formula & system & functional & remark & ΔH$_f$ (q = -1) [eV] \\
\hline
near-interface hydrogen interstitial in a-HfO$_2$/ML-WS$_2$ & 4.3 Å into the amorphous HfO2 from interface 1, bonded to 1 Hf + 1 O at charge +1, bonded to 2 Hf at charge -1, Fermi level at the VBM of monolayer WS2, against H2 molecules & HSE06+D3(BJ) & one site in one model; its depth differs with its charge; not checked against measurements & 2.91 \\